When La3CuO6 (P2/m) is calculated with phonons at Γ and the response to a field (r2SCAN+U), the DC dielectric constant specified in the AMSET settings is 18.4 and the effective PO phonon energy ħω_PO is 50 meV. We ran phonons at Γ and the response to a field (r2SCAN) on the tungsten iron silicide WFeSi (F-43m, cubic) and found that its DC dielectric constant specified in the AMSET settings is 44.2 and its effective PO phonon energy ħω_PO is 50 meV.